DFT results

With r2SCAN, we obtain for Co9Ge4Y (#140) an Y 4d partial density of states at the Fermi level per eV per Y atom of 0.47, a Co 3d partial density of states at the Fermi level per eV per Co atom of 0.67, a Ge 4s partial density of states at the Fermi level per eV per Ge atom of 0.037 and a Ge 4p partial density of states at the Fermi level per eV per Ge atom of 0.26. Calculations on Co2IrW (#40) with r2SCAN yield a W 5d partial density of states at the Fermi level per eV per W atom of 0.44, a Co 3d partial density of states at the Fermi level per eV per Co atom of 0.64 and an Ir 5d partial density of states at the Fermi level per eV per Ir atom of 0.45. With r2SCAN, we obtain for Ag3Au2In (#15) an Ag 4d partial density of states at the Fermi level per eV per Ag atom of 0.043, an Au 5d partial density of states at the Fermi level per eV per Au atom of 0.091, an In 5s partial density of states at the Fermi level per eV per In atom of 0.12 and an In 5p partial density of states at the Fermi level per eV per In atom of 0.58. With r2SCAN, we obtain for AuRh2Sr6 (#162) a Sr 4d partial density of states at the Fermi level per eV per Sr atom of 0.55, a Rh 4d partial density of states at the Fermi level per eV per Rh atom of 0.17 and an Au 5d partial density of states at the Fermi level per eV per Au atom of 0.021. With r2SCAN, we obtain for Sr3Zn4 (Immm) a Sr 4d partial density of states at the Fermi level per eV per Sr atom of 1.16 and a Zn 3d partial density of states at the Fermi level per eV per Zn atom of 0.006. Calculations on CrMg14NiO16 (#123) with r²SCAN+U yield a Ni 3d partial density of states at the Fermi level per eV per Ni atom of 0.46, a Cr 3d partial density of states at the Fermi level per eV per Cr atom of 0.27 and an O 2p partial density of states at the Fermi level per eV per O atom of 0.010. With r2SCAN, we obtain for Ca4LaSr (#123) a Sr 4d partial density of states at the Fermi level per eV per Sr atom of 0.82, a Ca 3d partial density of states at the Fermi level per eV per Ca atom of 0.55, a La 5d partial density of states at the Fermi level per eV per La atom of 1.07 and a La 4f partial density of states at the Fermi level per eV per La atom of 0.13. With r2SCAN, we obtain for La6MgZn3 (P21/m) a La 5d partial density of states at the Fermi level per eV per La atom of 1.16, a La 4f partial density of states at the Fermi level per eV per La atom of 0.12 and a Zn 3d partial density of states at the Fermi level per eV per Zn atom of 0.016.